We ran B3LYP-D4/C-PCM on the second transition state in the aqueous cleavage of the Si-C bond of SiF3-CH2SiH3 (a cluster model of SiC or SiCO) by NH2O⁻ (3 further explicit waters, etchant at 1 mol/L, associative path; at this point: Si-O forms) and found that its Si–C distance to the leaving group is 1.877 Å, its absolute value of the imaginary frequency is 123 1/cm, its Si···O distance for the bond being formed is 2.507 Å and its bond angle between the attacking and departing groups is 180 °.
We ran transition-state theory with Eckart tunneling on ωB97M-V//ωB97X-D3(BJ) on the bimolecular gas-phase addition step HF + RuOF4 → Ru(OH)F5 (remark: not checked against measurements; spin-contaminated; needs a change of spin, so may be far slower; another path, which needs no crossing of spins, may set the rate; may be far slower at low pressure) and found that its log10 of the high-pressure-limit rate constant (cm³ molecule⁻¹ s⁻¹) for the triplet pathway at 100 °C is -29.8, its log10 of the high-pressure-limit rate constant (cm³ molecule⁻¹ s⁻¹) for the triplet pathway at 200 °C is -26.0, its log10 of the high-pressure-limit rate constant (cm³ molecule⁻¹ s⁻¹) for the triplet pathway at 300 °C is -23.6 and its log10 of the high-pressure-limit rate constant (cm³ molecule⁻¹ s⁻¹) for the triplet pathway at 400 °C is -21.8.
When migration of the Pt_W–V_W pair in W (Im-3m) (path: the lowest for long-range travel) is calculated with PBEsol (remark: this method missed its lab check), the diffusion barrier at -1.5% volume change under isotropic (hydrostatic) strain is 1.769 eV, the diffusion barrier at +1.5% volume change under isotropic (hydrostatic) strain is 1.709 eV, the minimum hopping barrier among orientations at ε_biaxial = -2% in the (110) plane is 1.646 eV, the minimum hopping barrier among orientations at ε_biaxial = +2% in the (110) plane is 1.614 eV, the activation energy for migration in the most favorable orientation, uniaxially stressed along [100] to -1% strain is 1.729 eV and the activation energy for migration in the most favorable orientation, uniaxially stressed along [100] to +1% strain is 1.717 eV.
When a Zn atom (bonded to 4 O; 3.10 Å from the defect) at an O vacancy holding one H (charge -1; as H on metal; the missing O was bonded to 1 In and 2 Zn; nearest metals Zn at 1.9 Å, Zn at 2.0 Å, In at 2.4 Å, In at 2.7 Å and Zn at 2.8 Å) in amorphous oxide with a metal composition of In:Ga:Zn = 5:1:6 is calculated with r2SCAN (remark: such values missed their lab check; a learned potential made the glass; metals trap two of the electrons, and in HSE06 such forms are almost never as stable as charge +1), the C_Q(⁶⁷Zn) is 31.7 MHz and the electric field gradient asymmetry parameter is 0.57.
When an O atom (bonded to 2 Ga and 1 Zn; 3.76 Å from the defect) at interstitial H (charge +1; as a hydroxyl; nearest metals Ga at 2.5 Å, Ga at 2.5 Å, Ga at 2.8 Å, Zn at 3.1 Å and Zn at 3.3 Å) in amorphous ternary oxide containing gallium and zinc in a mole ratio of 5 to 1 is calculated with LAK on r2SCAN geometries (remark: such values missed their lab check; a learned potential made the glass), the C_Q(¹⁷O) is 6.56 MHz.
We ran DD-PBE0 on HSE06 geometries on Cd on Ga's site next to Cd on Ga's site in wurtzite GaN (P63mc) (charge +1, spin 3/2, about C1 symmetry, nucleus: Ga with 4 N at 1.94 Å, 3.86 Å from the atom with the most spin) and found that its ⁶⁹Ga quadrupole coupling constant is 9.63 MHz and its N↑ − N↓ in the atom's Voronoi cell is -0.006 electrons.
When the reaction cyclo[CCH2CH2CHCHCH2CH2CH]* + O* → cyclo[CCCH2CH2CHCHCH2CH2]* + OH* on Ir(100) is calculated with optB88-vdW//rev-vdW-DF2 (remark: not checked against measurements), the reaction energy for separately adsorbed reactants and products is -0.74 eV.
When the reaction SiH2Cl2* → SiH2Cl* + Cl* on Si-terminated TaSi2(10-12) precovered with 11.8 Si per nm² (1.53 nm² cell) is calculated with harmonic transition-state theory on optB88-vdW//rev-vdW-DF2 (remark: the same calculation in rev-vdW-DF2 missed its lab check on clean surfaces' barriers), the log₁₀ of the forward rate constant k_f (s⁻¹) at 200 °C is 5.6, the log₁₀ of the forward rate constant k_f (s⁻¹) at 300 °C is 6.7, the log₁₀ of the forward rate constant k_f (s⁻¹) at 400 °C is 7.5, the base-10 logarithm of the per-site reverse rate constant in s⁻¹ at 300 °C and unit coverages is -1.9 and the log10 of the reaction probability per incident gas molecule at 300 °C is -4.4.
When the (S_As + V_In) complex in CuAu-I ordered InGaAs2 (In and Ga in alternate (001) planes (the real alloy is mostly random), charge -2, Cs symmetry, local vibrational mode: the only one) is calculated with r2SCAN (remark: may lie within the host's longitudinal optical band), the proportion of the vibrational mode's kinetic energy localised on the sulfur of the defect is 0.72, the greater of the fractional contributions to the mode kinetic energy from the 2 Ga neighbours 2.41 Å away from the S of the defect is 0.05, the mode KE fraction on one Ga at 2.41 Å from defect S (lower of 2 values) is 0.05, the squared amplitude of the normalised mass-weighted eigenvector on one In atom at a distance of 2.58 Å from the defect S is 0.04 and the angle between the c axis and the displacement of the defect S atom is 32 °.
When the reaction Ru(dmpd)2(g) + 7/3 H2O(g) → Ru(s) + 11/6 Hdmpd(g) + 7/6 CO2(g) + 7/3 H2(g) (Hdmpd: 2,4-dimethyl-1,3-pentadiene, dmpd: 2,4-dimethylpentadienyl) is calculated with ωB97M(2) with measured sublimation enthalpies (remark: the same calculation in ωB97M-V missed its lab check), the ΔH(298 K) of reaction is 0.43 eV.
When the reaction I(g) → I(surface) on clean Rh(111) surface after uptake of 5.4 I atoms/nm² (surface area of 0.75 nm² per cell) is calculated with RPBE//r2SCAN+rVV10 (remark: r2SCAN+rVV10 missed its lab check; r2SCAN+rVV10's magnetism here may be an artefact), the mean energy change of the reaction on going from zero to this coverage is -2.46 eV.
We ran LAK on r2SCAN geometries on GaSb:Si (F-43m, [Si] = 1.1×10²¹ cm⁻³, 6.25% of the Ga sublattice) (neutral dopant repeated periodically, cell clamped at the dopant-free r2SCAN+rVV10 lattice, SO coupling ignored) (remark: not checked against measurements) and found that its E_F − E_C (rigid-band approximation, undoped host at the same electron concentration) is 0.571 eV and its density of states at E_F with the host bands unperturbed and E_F shifted to give the same electron concentration is 6.7e+21 per eV per cm³.
We ran r2SCAN on r2SCAN+rVV10 geometries on a surface Si atom (bonded to H and 3 Si; 2.9 Å below the adsorbate-free surface's top heavy atom) beside reacted HI (split into I (on Si) and H (on Si)) on Si(100)-(2×1):H,OH with one of each on every dimer and all OH along the same edge of the row (at a coverage of 0.85/nm²) (remark: the surface is metastable, as it has a lower form; other products may be lower) and found that its net Bader charge of the silicon atom in the ground state is 0.59 e and its Q_Bader of Si (final state, incl. core-hole charge) is -0.80 e.
We ran HSE06 on r2SCAN+rVV10 geometries on a bilayer of MoSiGeN4 (N-Ge-N-Mo-N-Si-N from the bottom) on WSi2N4 in AbBcBbA CbBaBbC stacking (stacking listed bottom to top, anions in uppercase, layers strained to a common in-plane lattice constant) (remark: not checked against measurements) and found that its Γ-point valence band edge referenced to the upper vacuum level is -4.894 eV, its contribution of layer 1 from the bottom to the valence band maximum is 99 %, its contribution of layer 2 from the bottom to the valence band maximum is 1 %, its K-point conduction-band minimum (CBM) measured from the upper-surface vacuum level is -3.635 eV, its layer 1 character of the conduction-band minimum (bottom layer = 1) is 0.00 % and its layer 2 character of the conduction-band minimum (bottom layer = 1) is 100 %.
When N-substituted o-Hf0.5Zr0.5O2 (Pca2₁, polar) with N on 3.12% of anion sites and compensating vacancies on 1.56% of O sites (ε_xx = ε_yy = -2% referred to the polar phase's (001) plane, this phase's own lowest-energy orientation, one SQS realization, Hf16Zr16O61N2) is calculated with PBEsol (remark: not checked against measurements), the total energy relative to the ferroelectric orthorhombic (Pca2_1) film is -25.6 meV per formula unit.
We ran r2SCAN ΔSCF on r2SCAN+rVV10 geometries on an N atom (in C10H30N5Ta; bonded to 2 C and Ta, and to Hf of the surface; N-C 1.48 Å, N-Ta 2.70 Å, N-surface Hf 2.25 Å) of reacted Ta(NMe2)5 (split into C8H24N4Ta (on Hf and O) and C2H6N (on Hf)) on pristine monoclinic HfO2(001) (at a coverage of 0.95/nm²) (remark: not checked against measurements; the surface is metastable, as it has a lower form; includes a rearrangement of the slab; other products may be lower) and found that its shift of the N 1s binding energy relative to N bonded to 2 C and Ta in gaseous Ta(NMe2)5, mean over 5 alike atoms is 0.01 eV, its initial-state contribution to the N 1s core-level binding-energy shift relative to N bonded to 2 C and Ta in gaseous Ta(NMe2)5, averaged over 5 such atoms is 1.09 eV and its final-state contribution to the N 1s core-level shift vs. N bonded to 2 C and Ta in gas-phase Ta(NMe2)5, averaged over 5 such atoms is -1.08 eV.
When a C atom (in C3H9Si; bonded to 3 H and Si; one of 3 alike) of the adsorbed product of the step O-H* + SiMe3(NMe2) → O-SiMe3* + HNMe2 on SiO2(0001) (α-quartz, 9.7 geminal silanols/nm²) (at a coverage of 0.70/nm²) is calculated with HSE06 ΔSCF on r2SCAN+rVV10 geometries (remark: not checked against measurements; the product may have lower forms), the C 1s core-level shift relative to C bonded to 3 H and one Si in gas-phase SiMe3(NMe2) is -0.03 eV.
When the As_Se defect in α-GeSe is calculated with HSE06 (remark: may be too deep; a charge may not be stable; a less sure level; not checked against measurements), the (0/+) charge transition level above the VBM is 0.00 eV and the (0/+) charge transition level below the CBM is 1.36 eV.
We ran transition-state theory with Eckart tunneling on ωB97M-V//ωB97X-D3(BJ) on the gas-phase ligand-exchange reaction SiHCl3 + BBr3 → SiBrCl3 + BHBr2 (remark: not checked against measurements) and found that its log10 of the reaction efficiency k/k_coll at 100 °C in the high-pressure limit is -20.6, its log10 of the reaction efficiency k/k_coll at 200 °C in the high-pressure limit is -17.4, its log10 of the reaction efficiency k/k_coll at 300 °C in the high-pressure limit is -15.4 and its log10 of the reaction efficiency k/k_coll at 400 °C in the high-pressure limit is -13.9.
When a near-interface O vacancy in a-SiO2/β-Ga2O3(-201) (0.4 Å into the amorphous SiO2 from interface 1, total charge +1, reaction: H in the O vacancy → the vacancy + H on a nearby anion) is calculated with r2SCAN (remark: one path at one site in one model; an end point may not be fully relaxed; the path dips below its start; more than one step, with one saddle converged; not checked against measurements), the energy barrier from the initial state to the transition state is 2.71 eV.
We ran RPBE//r2SCAN+rVV10 on the reaction Zn* + 2 Cl* + 2 H2O(g) → Zn vacancy + Zn(OH)2(g) + 2 HCl(g) at a top Zn atom (originally bonded to 4 Cl) on (100) crystal face of the δ form of ZnCl2 (surface area of 1.82 nm² per cell) (remark: r2SCAN+rVV10 missed its lab check on which materials etch) and found that its total reaction energy per atom removed is 3.02 eV.
We ran r2SCAN on the 11 O atoms (those within 4 Å of the defect) at an O vacancy (charge +2; the missing O was bonded to 1 In and 2 Ga; nearest metals Ga at 2.4 Å, In at 2.5 Å, Ga at 3.4 Å, In at 3.4 Å and Ga at 3.4 Å) in amorphous In-Ga-Zn oxide (In:Ga:Zn = 2:3:1) (remark: not checked against measurements; a learned potential made the glass; includes a lasting rearrangement of the glass; without the cell's charged background, about 0.2 eV higher per unit of positive charge) and found that its average defect-induced change in the initial-state O 1s binding energy of the same atoms is 0.12 eV.
We ran r2SCAN-D4//ωB97X-D3(BJ) on the reaction of ScClF2 with HF to form ScF3 and HCl in the gas phase (remark: the same calculation in ωB97M-V missed its lab check on transition metals' reaction enthalpies) and found that its reaction enthalpy ΔH_r (298 K) is -17.2 kJ mol⁻¹.
We ran LDA on polar o-ZrO2 with 6.25% of the cations replaced by La and 1.56% of the O sites left vacant as compensation ((111) thin film, in-plane biaxial strain +1%, one Zr30La2O63 quasirandom supercell, homogeneous ferroelectric switching with the path passing through the tetragonal polymorph) (remark: not checked against measurements; the tetragonal structure is distorted) and found that its polarisation switching barrier is 37.0 meV per formula unit, its energy of the polarization-reversed state with respect to the starting state, for a fixed dopant arrangement is 33.2 meV per formula unit and its spontaneous polarization P_s (half the switched charge along c) is 45.2 μC/cm2.
When HfO2 (polar orthorhombic, No. 29) doped with Y on 6.25% of cation sites and H on 3.12% of anion sites (zero stress, single Hf30Y2O62H2 SQS, single domain, axis 1 ∥ long axis, axis 3 ∥ P (fluorite reference)) is calculated with r2SCAN+rVV10 (remark: not checked against measurements), the piezoelectric charge coefficient (d33) is -2.1 pm/V, the piezoelectric charge coefficient (d31) is -2.2 pm/V, the piezoelectric charge coefficient (d32) is -1.9 pm/V, the piezoelectric charge coefficient (d15) is -2.1 pm/V, the piezoelectric charge coefficient (d24) is 6.2 pm/V and the d33,f (clamped film, along c) is -3.43 pm/V.
When the reaction Hf(CH3)* + H* → Hf* + CH4* on Si-terminated HfSi(210) (axes b < c < a) is calculated with RPBE//rev-vdW-DF2 (remark: this method puts whole depositions too far uphill), the reaction energy for separately adsorbed reactants and products is 0.30 eV.
We ran RPBE//rev-vdW-DF2 on the reaction Ni(Me-amd)2(g) + BH3(g) → Ni(s) + BH2N(C(CH3)(NCH3))(CH3)(g) + HMe-amd(g) (HMe-amd: N,N'-dimethylacetamidine, Me-amd: N,N'-dimethylacetamidinate) (remark: this method missed its lab check, putting depositions too far uphill) and found that its reaction energy (electronic) is -2.72 eV, its free energy change of the reaction at 200 °C, 1 bar of each gas is -2.57 eV, its free energy change of the reaction at 300 °C, 1 bar of each gas is -2.57 eV and its free energy change of the reaction at 400 °C, 1 bar of each gas is -2.56 eV.
We ran RPBE on r2SCAN geometries on Ti-site In in amorphous Ru50Ti50 (averaged over sites) (remark: not checked against measurements; a learned potential made the glass; only 1 site gave a value; sites were chosen for an easy hop of the host's atom) and found that its E_bind to an adjacent Ti vacancy (> 0 for attraction) is 0.05 eV and its migration barrier into a neighboring Ti vacancy is 0.99 eV.
We ran RPBE on rescaled r2SCAN geometries on interstitial Ar in Ti2N (P42/mnm) (most stable site, Ar taken from Ar gas) (remark: not checked against measurements) and found that its dissolution energy neglecting zero-point vibrations is 8.47 eV and its impurity solution energy after r2SCAN zero-point correction is 8.52 eV.
We ran r2SCAN on the (As_C + C_i) complex in cubic diamond (C) (charge -1, Cs symmetry, further mode above the host's phonon bands: the 2nd highest of 3 calculated, largest on a C with 4 C as neighbours) (remark: the defect has a further local mode, which wasn't calculated) and found that its harmonic wavenumber ν̃ is 1435 1/cm.
When the (Al_Si + N_O) complex in zircon-type ZrSiO4 (charge +3, C1 symmetry, local vibrational mode: the only one, mainly a stretch of O-N) is calculated with HSE06 at r2SCAN's lattice (remark: its lab check passed, but had no case like this), the harmonic wavenumber ν̃ is 1953 1/cm.
We ran r2SCAN on cubic BN (F-43m) with Se on 3.12% of the N sites (2.7×10²¹ cm⁻³) (periodic array of neutral dopants, at the undoped r2SCAN lattice) (remark: not checked against measurements) and found that its average relative change in lattice parameter for an unconstrained cell is 1.211 %, its linear lattice strain per unit dopant concentration is 4.56 Å3 and its calculated lattice-strain contribution to the doping-induced band gap change is -0.048 eV.